monoclinic Ga2O3, Mg–Si defect pair (Mg_Ga–Si_Ga), charge +1, spin 1/2, on the Ga site with 4 O at a mean 1.84 Å and the Ga site with 6 O at a mean 2.00 Å, about C1 symmetry, nucleus: O with 2 Ga at 1.92 to 2.09 Å and 1 Mg at 2.14 Å, with the most spin / PBEsol on HSE06 geometries / isotropic ¹⁷O hyperfine coupling a: -21.2 MHz / axial ¹⁷O hyperfine coupling b (A∥ = a + 2b): -77.0 MHz / quadrupole coupling eQVzz/h of ¹⁷O: -6.49 MHz / net spin on the atom (in its Voronoi cell): 0.531 electrons
bixbyite In2O3, Al–Ga defect pair (Al_In–Ga_In), charge +1, spin 1/2, on the In site with 6 O at a mean 2.18 Å and the In site with 6 O at a mean 2.19 Å, about C1 symmetry, nucleus: O with 1 Al at 1.96 Å and 2 In at 2.22 to 2.35 Å, with the most spin / PBEsol on HSE06 geometries / isotropic ¹⁷O hyperfine coupling a: -24.9 MHz / axial ¹⁷O hyperfine coupling b (A∥ = a + 2b): -86.2 MHz / quadrupole coupling eQVzz/h of ¹⁷O: -7.88 MHz / net spin on the atom (in its Voronoi cell): 0.579 electrons